DFT results

We ran hybrid DFT (HSE06) on an O vacancy near the interface of amorphous HfO2 on amorphous Al2O3 (3.0 Å into the amorphous Al2O3 from interface 1, at a site bonded to 3 Al) (remark: one site in one model; shallow levels aren't counted; a lower structure may be missing) and found that its stable charge with the Fermi level at the VBM of amorphous HfO2 is 2 e and its stable charge with the Fermi level at the CBM of amorphous HfO2 is 0.00 e.

We ran RPBE//rev-vdW-DF2 on SiH4* → SiH3* + H* on the Si-terminated Mo3Si(110) surface with 3.7 N(CH3)2/nm² preadsorbed (1.35 nm² cell) (remark: the layer rearranges into a higher form than its reference, and a lower one may exist; the search may have missed a lower arrangement of the layer; the top lies below the separated reactants or products) and found that its activation barrier from the adsorbed reactant is 0.42 eV, its reverse activation barrier from the separately adsorbed products is -0.21 eV, its energy of the transition state relative to the gas-phase reactant is 0.07 eV and its energy of the transition state less that on the clean surface, both relative to the gas is 0.70 eV.

We ran hybrid DFT (HSE06) on the Cl_O defect in a-In-Ga-O (In/Ga = 1/5) (mean over sites) (remark: a learned potential made the glass; not checked against measurements; a lower hop is often missed; one hop doesn't show how mobile it is; the sites that gave a value needn't be typical) and found that its lowest single-hop barrier (charge +1, Cl moves to another place) is 2.08 eV.

We ran PBEsol ΔSCF on r²SCAN+rVV10 geometries on a C atom (in C3H7AlO; bonded to 3 H and C; 0.7 Å above the adsorbate-free surface's top heavy atom) of the adsorbed product of the step O-H* + O-AlMe(OiPr)* → (O)2Al(OiPr)* + CH4 (earlier: AlMe2(OiPr) monomer binds at O-H and loses Me as CH4) on amorphous Ta2O5 with 4.7 OH per nm² (coverage 0.79 per nm²) (remark: not checked against measurements; one small patch, and a learned potential made the glass; the surface is metastable, as it has a lower form; the product may have lower forms) and found that its core-level C 1s binding-energy shift (relative to C bonded to 3 H and C in gaseous AlMe2(OiPr)) is -1.10 eV.

We ran hybrid DFT (HSE06) on a Cd-on-Al substitution (Cd_Al) in α-Al2O3 (charge +1, spin 1, about C3 symmetry, nucleus: O with 4 Al at 1.86 to 1.98 Å, 2.6 Å from the atom with the most spin, mean of 3 alike) and found that its net p spin on the atom (in its PAW sphere) is 0.031 electrons.

We ran rev-vdW-DF2 on the band of the S-H stretch of weakly hydrogen-bonded SH2 bonded to Zn (the higher in wavenumber of 2 such; one mode per cell) at the reacting site before the step S-H* + HfCl4 → S-HfCl3* + HCl on mixed adlayer of H2S, SH and H on sphalerite-structure ZnS(110), formed by adsorbing one molecule per top-layer Zn and dissociating a third of the molecules (1.2 nm² cell) and found that its mean length of the stretching bonds is 1.379 Å.

When Mo on Ti's site in tetragonal SrTiO3 (I4/mcm) (net spin 1 μB at charge +1 and 2 μB at charge 0) is calculated with DD-r²SCAN (remark: depends on the cell's size; may include a distortion of the host itself), the transition level above valence band (+1/0) is 2.91 eV and the transition level below conduction band (+1/0) is 0.84 eV.

When water-induced Ge–O bond scission in aqueous Ge(OH)3-OGe(OH)3 (a molecular model of GeO2) (2 further explicit waters, in pure water, an alternative to the lowest path found, associative path) is calculated with ωB97M-V/C-PCM//B3LYP-D4 (remark: this method missed its lab check), the Gibbs energy barrier at 25 °C (largest rise from the reactants or any minimum reached first) is 67.0 kJ/mol.

When the complex formed by a Si-on-Hf substitution and a Si-on-Hf substitution (Si_Hf–Si_Hf) in ordered Hf0.5Zr0.5O2 (Pc, No. 7) (polar orthorhombic phase, Hf and Zr in alternate (001) planes, charge +1, spin 1/2, about C1 symmetry, nucleus: Si with 5 O at 1.68 to 1.81 Å, part of the defect, 1.81 Å from the atom with the most spin) is calculated with DD-PBE0 on HSE06 geometries (remark: a lower, rearranged state exists), the net spin on the atom (in its Voronoi cell) is -0.013 electrons.

When an O vacancy near the interface between amorphous Al2O3 and monolayer MoS2, Al2O3 on top (4.8 Å into the amorphous Al2O3 from interface 2, at a site bonded to 3 Al, Fermi level at the VBM of monolayer MoS2, against O2 molecules) is calculated with r²SCAN+rVV10 (remark: one site in one model; a lower structure may be missing; not checked against measurements), the formation energy (charge +2) is 1.60 eV.

When the gas-phase dissociative electron attachment e⁻ + CrO2(OH)(OiPr) → CrO(OH)(OiPr)⁻ + O is calculated with PBE0-D3(BJ)//ωB97X-D3(BJ) (remark: not checked against measurements; the double hybrid and the other functionals disagree), the thermochemical threshold energy at 0 K is 2.45 eV.

We ran HSE06 on r²SCAN geometries on Si on Ga's site at the Sb core of the 90° Shockley partial in GaSb (gallium antimonide) (F-43m, No. 216) (Burgers vector 1/6⟨112⟩, line along ⟨110⟩, glide plane (111), core structure: glide set, with the double-period reconstruction, one defect per 17.3 Å of line) (remark: not checked against measurements; includes the potential of a charged line, which depends on the cell; an electronic state is unsure) and found that its transition level above the bulk valence band (+1/-1, at the core) is 0.27 eV and its transition level above the bulk valence band (-1/-3, at the core) is 0.39 eV.

When the reaction Ni(EtCp)* → Ni(cyclo[C(CHCH3)CHCHCHCH])* + H* on Ni/Si-terminated NiSi(010) (axes b < a < c) is calculated with r²SCAN+rVV10//rev-vdW-DF2 (remark: the same calculation in rev-vdW-DF2 missed its lab check; the barrier may be too low, as DFT didn't follow the whole path), the activation barrier from the adsorbed reactant is 0.72 eV.

When the band of the Ga-O stretch of OH bonded to Ga (one mode per cell) at the reacting site before the step O-Si(SiCl3)Cl2* + H2O → O-Si(SiCl3)Cl(OH)* + HCl (earlier: Si2Cl6 binds at O-H and loses Cl as HCl; SiCl3 = trichlorosilyl) on amorphous InGaZnO4 slab bearing 6.9 OH per square nanometer of surface (1.2 nm² cell) is calculated with r²SCAN+rVV10 (remark: not checked against measurements; one small patch, and a learned potential made the glass), the infrared intensity (per cell, field normal to the surface) is 22 km/mol.

When one W atom on free-standing pristine hexagonal bilayer SiO2 is calculated with rev-vdW-DF2 on r²SCAN+rVV10 geometries (remark: not checked against measurements; the top is a crossing of two electronic states; a lower site may be missing; a trap on the path costs more to leave; assumes that the spin changes freely), the barrier to pass through the sheet from where it lands is 0.98 eV.

When the reaction OH(surface) + HF(g) → F(surface) + H2O(g) on OH/H-terminated Ge(100)-(2×1), one OH and one H per dimer with the OH all on one side of the row, with 3.1 OH per nm² replaced by F (1.28 nm² cell) is calculated with RPBE//r²SCAN+rVV10 (remark: r2SCAN+rVV10 missed its lab check on metals), the mean reaction energy (from zero up to this coverage) is -0.33 eV and the mean reaction energy (from 2.3 per nm² up to this coverage) is -0.36 eV.

When Mn at the coincidence interface of Ir(111) with bcc Ta(110) (substituting on the most open Ir site, one solute atom per 0.77 nm², matched at 6:5 surface cells, rotated by 19.5°, Ta strained by 0.8% and -1.3%) is calculated with DFT (r2SCAN) (remark: not checked against measurements; an idealized interface, with no sites tried inside the Ta), the segregation energy from a substitutional site in bulk Ir (negative if bound) is 0.65 eV.

We ran HSE06 ΔSCF on r²SCAN+rVV10 geometries on an S atom (in CoHS; bonded to H and Co; accepting an H bond from O) of the adsorbed product of the step O-Co(C5H5)* + H2S → O-Co(SH)* + CpH (earlier: CoCp2 binds at O-H and loses Cp as CpH) on hydroxylated α-cristobalite SiO2(101) (single silanols, 4.9 OH/nm²) (coverage 0.61 per nm²) (remark: not checked against measurements; the product may have lower forms) and found that its core-level S 2p3/2 binding-energy shift (relative to S bonded to 2 H in gaseous H2S) is -2.31 eV.

When the complex formed by a B-on-Ga substitution and a Mn-on-Ga substitution (B_Ga–Mn_Ga) in wurtzite GaN (P6_3mc, No. 186) (charge -1, C1 symmetry, atom: the defect's B, with 4 N as neighbours) is calculated with DFT (r2SCAN), the single-atom (Einstein) wavenumber (stiffest axis, with all other atoms held) is 694 cm-1, the single-atom (Einstein) wavenumber (middle axis, with all other atoms held) is 600 cm-1 and the single-atom (Einstein) wavenumber (softest axis, with all other atoms held) is 582 cm-1.

We ran DFT (r2SCAN) on a free-standing 1.56 nm diameter [001] nanowire of ZrSi2 (zirconium silicide) (Cmcm, No. 63) (42 atoms per repeat, as Zr14Si28, 300 K, current along the wire, by projection on atomic spheres) (remark: partly reconstructed from the ideal cut) and found that its share of the ballistic conductance (on the undercoordinated atoms) is 68.0 %.

We ran PW6B95-D3(BJ)//ωB97X-D3(BJ) on the pre-reaction adduct of CoCl2 and (CH3)3CNH2 on the gas-phase protolysis path yielding Co((CH3)3CNH)Cl + HCl (quartet) (remark: not checked against measurements) and found that its enthalpy at 298 K relative to the separated reactants is -132.2 kJ/mol.

We ran PBEsol + Landauer transport on F at the symmetric (10-13)[1-210] tilt GB in Ru (hcp) (substituting for Ru, 2.25 solute atoms per nm²) (remark: the same calculation in r2SCAN missed its lab check on pure metals' clean boundaries; may not be converged) and found that its specific resistance added to the clean boundary's is 0.172 fΩ m², its specific resistance is 0.492 fΩ m², its mean electron reflection probability is 46.2 % and its Landauer conductance per area is 0.9392 ×10¹⁵ S/m².

We ran optB88-vdW//rev-vdW-DF2 on [CH3][N]1[Si]2[N]([CH3])[C]12[CH3]* → cyclo[C(CH3)(NCH3)N(CH3)Si]* over Ni(111) (remark: not checked against measurements; a bond is so stretched that an adsorbate may be little more than its pieces) and found that its reaction energy (each species adsorbed separately) is 0.78 eV.

When O vacancy in the vicinity of the a-SiO2/a-Al2O3 interface (6.1 Å into the amorphous SiO2 from interface 1, total charge 0, reaction: among the atoms of Si-Si + HF, a step that breaks F-H and forms Si-H and Si-F) is calculated with DFT (r2SCAN) (remark: one path at one site in one model; may include a change elsewhere in the stack; the reactants have a lower arrangement; not checked against measurements), the reaction energy (final less initial state) is -4.22 eV.